Computed values

We ran HSE06 on InAlGa2As4 (space group Amm2) (remark: without LO-TO splitting) and found that its highest-frequency Γ mode without LO–TO splitting is 356 cm⁻¹.
When HgBe3S3Se (space group R3m, rhombohedral) (+2% [11-20] uniaxial strain) is calculated with r2SCAN, the total energy per atom referenced to zero strain is 2.186 meV atom⁻¹ and the uniaxial stress (tension positive) is 1.953 GPa.
When manganese aluminum (space group Pm-3m, cubic) (-1.6% (110) biaxial strain) is calculated with r2SCAN, the mass density is 4.996 g/cc, the mean NN distance is 2.588 Å, the minimum first-shell distance around Al is 2.588 Å, the longest Al bond length in the first coordination shell is 2.623 Å and the (110) out-of-plane strain is 0.428 %. When unstrained MnAl (τ (L1_0), P4/mmm) is measured, the density is 5.2 g/cm³.
We ran r2SCAN+D3(BJ) on In4Sb2S3 (space group P-3m1, trigonal) and found that its lowest optical phonon frequency at Γ (imaginary shown as negative) is 22.77 cm⁻¹.
When InGaS3 (space group P6_3/mmc, hexagonal) is calculated with MACE-MPA-0 (machine-learned potential), the atomic volume is 21.5 Å³/atom.
We ran r2SCAN on nickel(II) tungstate (space group P2/c, monoclinic) (under biaxial strain of +2% in the (001) plane, other dimensions fixed) (remark: not the ground state) and found that its lowest optical phonon frequency at Γ (imaginary shown as negative) is 87.35 cm⁻¹.
When LaLu3N2Se2F2 (space group Cm, monoclinic) is calculated with PBEsol, the speed of sound (longitudinal, polycrystalline) is 3.873 km/s, the transverse sound velocity vt of the polycrystalline aggregate is 2.128 km/s and the Debye temperature derived from elastic moduli is 267.2 K.
We ran AM05 on YCuAg3Zn2 (space group Fmm2, orthorhombic) and found that its near-Fermi-level density of states (DOS, window half-width ≈ 0.4 eV) is 0.431 states/eV per atom.
When K2SrO2 (space group P-3m1) is calculated with mBEEF (remark: doubtful: it relaxed to a cell whose proportions differ from the given one's by over 8%), the formation energy is -1.80 eV atom⁻¹.
When MgAl2Se4 spinel is calculated with AM05 (remark: without LO-TO splitting), the highest-frequency Γ mode without LO–TO splitting is 367 cm⁻¹.
We ran PBEsol on Ba2SrO3 (space group P-3m1, trigonal) and found that its hole eff. mass (directional harmonic avg.) is 1.487 m_e, its Hill-averaged shear modulus GH is 42.91 GPa, its Hill Young's modulus EH is 109.6 GPa, its C11 is 135.4 GPa and its C12 is 52.28 GPa.
We ran r2SCAN on Cs2CaH2F2 (space group I4/mmm) (at 1 GPa) and found that its atomic volume is 21.8 Å³/atom.
We ran SCAN+rVV10 on Ti3TaIn2 (space group P4/mmm) and found that its atomic volume is 18.2 Å³/atom.
We ran SevenNet-0 (machine-learned potential) on Ca2AlO4 (space group I4/mmm) and found that its C44 is 47.71 GPa, its polycrystalline Poisson's ratio ν (Hill average) is 0.337, its speed of sound (longitudinal, polycrystalline) is 7.611 km/s, its transverse sound velocity vt of the polycrystalline aggregate is 3.773 km/s and its Debye temperature derived from elastic moduli is 553.0 K.
We ran r2SCAN on Sn2GeSTe2 (space group P3m1, trigonal) (4 GPa) and found that its lowest optical phonon frequency at Γ (imaginary shown as negative) is 56.70 cm⁻¹.
When W2TiS5Te (space group Cm, monoclinic) is calculated with rVV10, the formation energy is -0.85 eV atom⁻¹.
When GaAlS2Se (space group Cm) (+1% biaxial strain in the (100) plane, other dimensions held) is calculated with LDA (remark: without LO-TO splitting), the highest-frequency Γ mode without LO–TO splitting is 492 cm⁻¹.
When Ti2NbMoSi4 (space group Pmm2, orthorhombic) is calculated with rSCAN, the near-Fermi-level density of states (DOS, window half-width ≈ 0.2 eV) is 0.516 states/eV per atom.
We ran optB86b-vdW+SOC on inverse Heusler Mn2RuSn and found that its magnetic moment is 1.78 μ_B/atom.
We ran HSE06 on SrH2PbO2BrCl (space group Cm, monoclinic) and found that its calculated minimum vertical band gap is 4.447 eV.
We ran r2SCAN on Ti3Ru5 (space group P-6m2) (on the lattice of Mo3Ru5) and found that its mean NN distance is 2.660 Å and its mean distance between the titanium site and the 12 closest atoms is 2.734 Å.
When ZnMoO4 (space group P2/c) (+3% uniaxial strain along [001]) is calculated with MACE-MPA-0 (machine-learned potential), the lowest optical phonon frequency at Γ (imaginary shown as negative) is 72.94 cm⁻¹.
We ran r2SCAN on B3PAsSb (space group P3m1, trigonal) and found that its lowest optical phonon frequency at Γ (imaginary shown as negative) is 107.6 cm⁻¹, its average κL at 300 K is 181.2 W/mK, its phonon thermal conductivity perpendicular to the c-axis at 300 K is 221.8 W/mK, its c-axis κ_lat at 300 K is 99.88 W/mK and its directionally averaged lattice thermal conductivity at 300 K without isotope scattering is 211.5 W/mK.
We ran HSE06 on Pt3CuAl2 (space group P3m1, trigonal) and found that its K0 is 168 GPa.